Simulation summary

* clean Si(100)-p(2×2) with buckled dimers, one impact of a neutral 25 eV Kr atom, incident along the normal, aimed at a point 0.1 Å from the highest Si atom, on a line that passes 0.10 Å from Si at the top and 1.82 Å from Si 1.4 Å below the top, slab at 0 K: r²SCAN+rVV10 on r²SCAN geometries (remark: not checked against measurements; not converged with the k-mesh; one trajectory, not a mean) lasting energy change (of the relaxed slab and whatever left it, at rest, over the untouched slab and the free projectile) 3.77 eV
* isolated slab with 6 metal-atom layers built from bulk Fm-3m HfO2 in the (100) orientation, with 1 H2O taken up on each face per 25 Å² cell: r²SCAN+rVV10 (remark: not checked against measurements; the film left that phase as it relaxed, and what it became depends on the search) effective coordination number in cation layer 1 (counted from the surface, mean of both faces) 6.1, effective coordination number in cation layer 2 (counted from the surface, mean of both faces) 6.7, effective coordination number in cation layer 3 (counted from the surface, mean of both faces) 6.8
* Ni(N,N,N',N'-tetramethylethylenediamine)Cl2* + Zn* → Ni(N,N,N',N'-tetramethylethylenediamine)Cl* + ZnCl* on Ni(111), tmeda: tetramethylethylenediamine: RPBE//rev-vdW-DF2 (remark: only an estimate, as no saddle converged) activation barrier from the separately adsorbed reactants 0.62 eV
* HCl-assisted oxidation by H2O2 in water of the Ge-Si bond in a GeH2(OH)-SiH3 cluster representing SiGe, 3 further explicit waters, etchant at 1 mol/L, its parts already together, multistep oxidation: PBE0-D3(BJ)/SMD//B3LYP-D4 (remark: this method missed its lab check; no saddle was found, so a constrained structure stands in for it) Gibbs energy of the second transition state relative to the separated reactants (Ge-Si breaks, 25 °C) 77.9 kJ/mol
* amorphous Si3N4 terminated with 4.3 F and 4.3 NH per nm², C atom (bonded to 3 H and O) of intact adsorbed MeOH, coverage 0.86 per nm²: HSE06 ΔSCF on r²SCAN+rVV10 geometries (remark: not checked against measurements; one small patch, and a learned potential made the glass; the surface is metastable, as it has a lower form) core-level C 1s binding-energy shift (relative to C bonded to 3 H and O in gaseous MeOH) -0.28 eV
* initially adsorbate-free Cu(111) slab with S added at an areal density of 1.5 nm⁻², recoil ejection of CuS from the surface, kick along the outward normal to the group CuS as a whole with ligands that it shared with its neighbours, which has 9 Cu-Cu and 2 S-Cu bonds to the surface and whose Cu lies 1.60 Å below the highest atom, 0.66 nm² cell at 0 K, one trajectory after a recoil of 9.019 eV: r²SCAN molecular dynamics force pulling the CuS back (at 13.61 fs) 2.57 eV/Å, force pulling the CuS back (at 26.54 fs) 2.93 eV/Å, force pulling the CuS back (at 39.99 fs) 2.61 eV/Å, force pulling the CuS back (at 57.45 fs) 2.14 eV/Å, force pulling the CuS back (at 74.33 fs) 1.89 eV/Å, force pulling the CuS back (at 95.02 fs) 1.10 eV/Å
* amorphous mixed oxide of indium, gallium and zinc in the atomic proportions 3:2:1, In atom (bonded to 6 O; 3.87 Å from the defect) at an O vacancy with one H 6.8 Å away (charge +1; as H on metal; the missing O was bonded to 2 In, 1 Ga and 1 Zn; the metals nearest to the vacant site are Zn at 1.9 Å, In at 1.9 Å, Ga at 2.3 Å, In at 2.5 Å and In at 3.4 Å): HSE06 on r²SCAN geometries (remark: such values missed their lab check, which had only other elements; a learned potential made the glass; includes a lasting rearrangement of the glass) quadrupole coupling C_Q of ¹¹⁵In -242 MHz
* Ga2O3 [R-3c, rhombohedral], corundum-type structure, in tension along [10-10], other stresses relaxed: DFT-r2SCAN volume change (at 12.5% tensile strain) 5.7 %
* the reaction NH3* + O* → NH2* + OH* on Pt(111): optB88-vdW//rev-vdW-DF2 (remark: not checked against measurements) reaction energy (each species adsorbed separately) 0.61 eV
* substitutionally doped TiO2 (α-PbO2 prototype, 16 formula units) with In occupying 1 of the Ti sites and F occupying 1 of the O sites, lowest arrangement found, stress-free: HSE06 on r²SCAN+rVV10 geometries (remark: the same calculation in r2SCAN+rVV10 missed its lab check; these methods wrongly put other TiO2 phases below rutile; the α-PbO2-type cell's phonons weren't tested) energy relative to the rutile phase -4.4 meV per formula unit
* wurtzite AlN [P63mc], Ta on Al's site, charge 0, spin 1, about C3v symmetry, nucleus: Al with 4 N at 1.86 to 1.90 Å, 3.19 Å from the atom with the most spin, mean of 6 alike: PBEsol on HSE06 geometries quadrupole coupling eQVzz/h of ²⁷Al -1.96 MHz, net spin on the atom (in its Voronoi cell) 0.018 electrons
* N on O's site near the interface of amorphous Al2O3 on amorphous InGa3Zn2O8, 5.2 Å into the amorphous Al2O3 from interface 1, at a site bonded to 4 Al: TASK (remark: one site in one model; includes a wider rearrangement of the stack; not converged with the cell's size; the same calculation in HSE06 missed its lab check) effective correlation energy U (charge +4) -1.08 eV, effective correlation energy U (charge +3) 0.99 eV, effective correlation energy U (charge +2) -0.30 eV, effective correlation energy U (charge +1) -0.17 eV
* SiC [P6_3mc, hexagonal], Sc dopant on the Si sublattice at the C core of the 90° Shockley partial on the basal plane, 4H polytype, Burgers vector 1/3⟨1-100⟩, line along ⟨11-20⟩, glide plane (0001), core structure: glide set, with the double-period reconstruction, one defect per 12.3 Å of line: DFT-r2SCAN (remark: this method missed its lab check in Si) binding energy to the dislocation (positive if they attract, charge -1) 1.21 eV, binding energy to the dislocation (positive if they attract, charge 0) 1.82 eV
* ordered Hf0.5Zr0.5O2 [Cmmm, orthorhombic], Mn incorporated on the Zr sublattice: r²SCAN with HSE06 band edges (remark: a charge may not be stable; the carriers may be the host's own; a further charge may be stable; this method missed its lab check) highest stable charge 2 e
* α-cristobalite SiO2(101) with 2.4 OSiMe3 and 2.4 OH per nm², surface Si atom (bonded to O and 2 C, and to O of the adsorbate; 1.4 Å below the adsorbate-free surface's top heavy atom) beside reacted SO2 (turned into CH3O2S (with CH3 from the slab, on Si)), coverage 0.61 per nm²: r²SCAN on r²SCAN+rVV10 geometries (remark: one of several forms of this termination; other products may be lower) Bader charge of Si (ground state) 2.99 e, Bader charge of Si (with the core hole, counting its charge) 2.53 e
* a-InZnO (In:Zn = 1:2), O atom (bonded to 1 In and 3 Zn; 2.51 Å from the defect) at interstitial H (charge -1; as H on metal; nearest metals Zn at 1.6 Å, Zn at 1.7 Å, In at 2.8 Å, Zn at 2.8 Å and Zn at 3.3 Å): LAK on r²SCAN geometries (remark: such values missed their lab check; a learned potential made the glass; usually not the lowest form at this charge) quadrupole coupling C_Q of ¹⁷O -1.41 MHz
* HfB2 [P6/mmm]: DFT-r2SCAN energy of formation -1.09 eV/atom; vs measured: formation enthalpy = -335.98 kJ/mol (AlB2 type, 298 K)
* the reaction Ir(cyclo[C(CHCH3)CHCHCHCH])* → Ir* + cyclo[C(CHCH3)CHCHCHCH]* on Ir(111) precovered with 3.9 N per nm², 1.03 nm² cell: r²SCAN+rVV10//rev-vdW-DF2 (remark: this method puts whole depositions too far uphill) reaction energy (each species adsorbed separately) 0.43 eV
* wurtzite GaN alloyed with Ca and Nb at 25% and 12.5% of the cation sites, respectively, stress-free, one quasi-random Ga30Ca12Nb6N48 cell, lowest unconstrained path found for polarization reversal in 48 formula units: r²SCAN+rVV10 volume per cation site (at the transition state) 26.77 Å³, c/a ratio (at the transition state) 1.637, theoretical band gap (at the transition state) 1.48 eV
* amorphous mixed oxide of indium, gallium and zinc in the atomic proportions 10:1:1, O atom (bonded to 4 In; 3.50 Å from the defect) at interstitial H (charge -1; as H on metal; nearest metals In at 1.9 Å, In at 2.2 Å, Ga at 2.9 Å, Zn at 2.9 Å and In at 3.1 Å): DFT-r2SCAN (remark: not checked against measurements; a learned potential made the glass; usually not the lowest form at this charge; without the cell's charged background, about 0.2 eV higher per unit of positive charge; with the core hole its sign may differ) initial-state O 1s binding-energy shift (relative to its element's mean in the defect-free film) 0.20 eV, initial-state O 1s binding-energy shift (relative to the same atom without the defect) -0.06 eV
* second transition state in the aqueous cleavage of the Si-O bond of Si(CH3)2-O in the ring Si(CH3)2O(SiH2O) (a cluster model of a low-k organosilicate) by HF, 3 further explicit waters, etchant at 1 mol/L, associative path; at this point: Si-O breaks: ωB97M-V/SMD//B3LYP-D4 (remark: a structure keeps a stray imaginary mode) Si-O Wiberg bond order (bond to the leaving group) 0.26, intrinsic atomic orbital charge on the central Si 1.71 e, intrinsic atomic orbital charge on the leaving O -1.14 e
* amorphous mixed oxide of indium, gallium and zinc in the atomic proportions 1:3:6, In atom (bonded to 5 O; 3.78 Å from the defect) at interstitial H (charge -1; as a hydroxyl; nearest metals Zn at 2.5 Å, Ga at 2.5 Å, Zn at 2.5 Å, Ga at 2.7 Å and Zn at 3.0 Å): LAK on r²SCAN geometries (remark: such values missed their lab check, which had only other elements; a learned potential made the glass; metals trap two of the electrons, and in HSE06 such forms are almost never as stable as charge +1; includes a lasting rearrangement of the glass) quadrupole coupling C_Q of ¹¹⁵In -310 MHz
* S adatom on the Al-terminated Al3Ti(110) surface, 1.4 S atoms/nm², most stable site: BEEF-vdW on rescaled rev-vdW-DF2 geometries (remark: the same calculation in rev-vdW-DF2 missed its lab check on pure metals) adsorption energy (S taken from gaseous H2S minus H2, negative if exothermic) -2.00 eV
* a-InGaZnO4 (6.9 OH/nm²), band of the Si-H stretch of SiH2 bonded to two O (2 modes per cell) at the reacting site after the step O-SiH2(NHtBu)* + H2O → O-SiH2(OH)* + tBuNH2 (earlier: SiH2(NHtBu)2 binds at O-H and loses NHtBu as tBuNH2), 1.2 nm² cell: rev-vdW-DF2 (remark: such values missed their lab check in r2SCAN+rVV10; one small patch, and a learned potential made the glass; the product may have lower forms) harmonic wavenumber (intensity-weighted mean) 2158 cm-1